BH₃/a-Al₂O₃ with 7.2 surface OH groups per nm², molecular adsorbate, areal density 0.90 nm⁻² / RPBE-D3//r2SCAN+rVV10 (remark: not checked against measurements; one small patch, and a learned potential made the glass; counts from the monomer, though the vapour can be largely dimers; the surface is metastable, as it has a lower form; a bond of the surface opens) / adsorbate binding energy Eb (more negative = stronger binding) -1.50 eV
H2S adsorbed on Si(111), with one CH3 on each top Si atom, coverage 0.87 per nm², intact / RPBE-D3//r2SCAN+rVV10 (remark: not checked against measurements) / adsorbate binding energy Eb (more negative = stronger binding) -0.14 eV
HCl(ads) on a-SiO₂, Si-CH₃ site density 4.1 /nm², molecular adsorbate, areal density 0.69 nm⁻² / RPA@PBEsol//r2SCAN+rVV10 (remark: not checked against measurements; one small patch, and a learned potential made the glass) / adsorbate binding energy Eb (more negative = stronger binding) -0.27 eV
HF on the monoclinic HfO₂(1̄11) facet, hydroxylated with 2.3 terminal and 2.3 bridging OH per nm² and carrying 2.3 H₂O per nm², molecular adsorbate, areal density 0.76 nm⁻² / rev-vdW-DF2//r2SCAN+rVV10 (remark: not checked against measurements; at best metastable, as a reacted form is lower in r2SCAN+rVV10) / adsorbate binding energy Eb (more negative = stronger binding) -0.77 eV
atomic Cl coadsorbed with 9.9 preadsorbed O atoms per nm² on Rh(111), slab area 1.01 × 10⁻¹⁴ cm² per cell / RPBE//rev-vdW-DF2 (remark: the same calculation in rev-vdW-DF2 missed its lab check on clean surfaces; the layer rearranges into a higher form than its reference, and a lower one may exist; the search may have missed a lower arrangement of the layer) / adsorption energy ΔE_ads (exothermic negative) -1.63 eV / change in E_ads with respect to the pristine surface (positive = less strongly bound) 1.32 eV
Hf(NMe2)4 adsorbed on hydroxylated bixbyite In2O3(111), with 3.4 bridging OH per nm², molecular adsorbate, areal density 0.56 nm⁻² / rev-vdW-DF2//r2SCAN+rVV10 (remark: not checked against measurements; at best metastable, as a reacted form is lower in r2SCAN+rVV10; a bond of the surface opens) / adsorbate binding energy Eb (more negative = stronger binding) -1.60 eV
BMe3 adsorbed on Ru(0001), with a full layer of H in fcc hollows, molecular adsorbate, areal density 0.99 nm⁻² / r2SCAN+rVV10 (remark: not checked against measurements) / adsorbate binding energy Eb (more negative = stronger binding) -0.43 eV
Mo(NtBu)2(NMe2)2 adsorbed on β-Si3N4(0001) with 6.0 NH2 and 6.0 NH per nm², molecular adsorbate, areal density 0.67 nm⁻² / RPBE-D3//r2SCAN+rVV10 (remark: not checked against measurements) / adsorbate binding energy Eb (more negative = stronger binding) -0.86 eV
hydroxylated rutile SnO₂(110) with 4.7 terminal OH and 4.7 bridging OH per nm², with B₂H₆ adsorbed, molecular adsorbate, areal density 0.78 nm⁻² / RPBE-D3//r2SCAN+rVV10 (remark: not checked against measurements; depends on the slab's thickness) / adsorbate binding energy Eb (more negative = stronger binding) -0.29 eV
Mo(C₆H₆)₂ adsorbed on Mo(110) with a precoverage of 1.1 C₆H₆ nm⁻², slab area 1.75 × 10⁻¹⁴ cm² per cell / rev-vdW-DF2 (remark: this method missed its lab check on clean surfaces) / adsorption energy ΔE_ads (exothermic negative) -1.75 eV / change in E_ads with respect to the pristine surface (positive = less strongly bound) 0.28 eV
MoO2Cl2 adsorbed on hydroxylated anatase TiO2(001), with 4.7 terminal OH per nm², coverage 0.78 per nm², intact / r2SCAN+rVV10 (remark: not checked against measurements; distant slab atoms move, so it may depend on the cell's size; the real surface's reconstruction is left out) / adsorbate binding energy Eb (more negative = stronger binding) -1.28 eV
cyclo[CH₂CH₂CH₂CH₂CH₂CH₂] adsorbate on the Al-terminated (100) surface of RuAl / r2SCAN+rVV10//rev-vdW-DF2 (remark: the same calculation in rev-vdW-DF2 missed its lab check) / adsorption energy ΔE_ads (exothermic negative) -0.42 eV / formation energy relative to CH₄(g) and H₂(g) 3.92 eV
2,2,6,6-tetramethyl-3,5-heptanedione (enol) adsorbed on TiN(111), with a full layer of O in the places of the next N, coverage 0.68 per nm², intact / r2SCAN+rVV10 (remark: not checked against measurements; an idealized termination; a bond of the surface opens) / adsorbate binding energy Eb (more negative = stronger binding) -1.37 eV
benzene adsorbed on diamond(100)-(2×1), with one H on each dimer atom, molecular adsorbate, areal density 0.99 nm⁻² / HSE06-D3//r2SCAN+rVV10 (remark: not checked against measurements) / adsorbate binding energy Eb (more negative = stronger binding) -0.43 eV
tBuCOOH adsorbed on bare Cu(111), molecular adsorbate, areal density 1.14 nm⁻² / vdW-DF2 (remark: the same calculation in r2SCAN+rVV10 missed its lab check) / adsorbate binding energy Eb (more negative = stronger binding) -0.46 eV
atomic O adsorbed on 4H-SiC(0001), with one H on each top Si atom, coverage of 1.02 nm⁻² / r2SCAN+rVV10 (remark: not checked against measurements; at best metastable, as a reacted form is lower in r2SCAN+rVV10; a bond of the surface opens) / adsorbate binding energy Eb (more negative = stronger binding) -3.29 eV / binding energy relative to ½ O₂ (negative = more stable than ½ O₂) -0.46 eV